DFT results

Formula	System	Theory	Remark	Isotropic component of the aluminum-27 hyperfine interaction [MHz]	Axial part b of the aluminum-27 hyperfine interaction (A∥ = A_iso + 2b) [MHz]
aluminum nitride (AlN)	complex of a substitutional yttrium impurity at the aluminum site and an aluminum monovacancy, charge 0, spin 3/2, about Cs symmetry, nucleus: Al with 4 N at 1.87 to 1.89 Å, 1.87 Å from the atom with the most spin, mean of 2 alike	r2SCAN on HSE06 geometries	the isotropic part lacks core polarization	-9.63	0.30
sapphire (alumina)	complex of a substitutional chlorine impurity at the oxygen site and a substitutional zirconium impurity at the aluminum site, charge +1, spin 1/2, about C1 symmetry, nucleus: Al with 6 O at 1.80 to 1.99 Å, 3.18 Å from the atom with the most spin	HSE06	the isotropic part lacks core polarization	15.0	0.80